{"formula": "Nb₃Mn₈Zn", "sg": "No. 8", "xc": "r2SCAN meta-GGA", "⟨V_Bader⟩(Nb) [Å3]": 16.3, "⟨V_Bader⟩(Mn) [Å3]": 13.7, "⟨V_Bader⟩(Zn) [Å3]": 14.8}
{"formula": "La₂AuZn₅", "sg": "No. 63", "xc": "r2SCAN meta-GGA", "⟨V_Bader⟩(La) [Å3]": 22.8, "⟨V_Bader⟩(Au) [Å3]": 30.0, "⟨V_Bader⟩(Zn) [Å3]": 18.1}
{"formula": "C8H16LiNO", "sg": "P-1", "xc": "r2SCAN+rVV10", "⟨V_Bader⟩(Li) [Å3]": 3.3, "⟨V_Bader⟩(C) [Å3]": 10.0, "⟨V_Bader⟩(O) [Å3]": 13.1, "⟨V_Bader⟩(N) [Å3]": 10.1, "⟨V_Bader⟩(H) [Å3]": 7.1}
{"formula": "CsCeF5", "sg": "Immm", "xc": "r2SCAN meta-GGA", "⟨V_Bader⟩(Cs) [Å3]": 37.6, "⟨V_Bader⟩(Ce) [Å3]": 16.1, "⟨V_Bader⟩(F) [Å3]": 18.5}